Calculated properties

Task: estimate the PBEsol result for rhombohedral Y3AlN4 (R-3m) (on the lattice of Sc3AlN4).
Answer: average distance from each atom to its closest neighbor 2.164 Å and mean Y-site bond distance (CN = 6) 2.238 Å

Q: What does r2SCAN give for GeSiC2 (P3m1) (+3.6% biaxial strain in the (11-20) plane)?
A: The energy difference ΔE with respect to the unstrained lattice is 45.34 meV/atom and the average in-plane stress (tensile positive) is 16.95 GPa.